crystal & symmetry & method & remark & heat of formation [eV per atom] \\
\hline
TiCsI$_{3}$ & P6$_{3}$/mmc, hexagonal & MS-PBEl & doubtful: it includes the strain energy of another functional's geometry & -1.1 \\
CuAgTa & P4/nmm, tetragonal & optB88-vdW & - & 0.1 \\
Ag3In5 & Pmmm & AM05 & - & 0.0 \\
RuGdGe$_{2}$ & P2$_{1}$/m, monoclinic & r²SCAN & doubtful: it includes the strain energy of another functional's geometry & -0.7 \\
GaZn$_{2}$Pd$_{4}$Mg & Cmmm, orthorhombic & PET-OMat-S (machine-learned potential) & - & -0.6 \\
Sn$_{5}$MgSe$_{6}$ & C2/m, monoclinic & SOGGA & - & -0.6 \\
Sn$_{4}$Ni$_{6}$Pd & P3m1, trigonal & GGA-PBEsol & - & -0.2 \\
ordered SnS$_{0.5}$Se$_{1.5}$ & Cm, monoclinic & r2SCAN+D3(BJ) & - & -0.4 \\